First-principles data

Zn2GeSiN4 (No. 4), Al_Ge center, host decomposition products as atomic reservoirs
functional: r2SCAN with HSE06 band edges
remark: further charges may be stable
formation energy ΔEf with the Fermi level at the center of the bandgap: 0.84 eV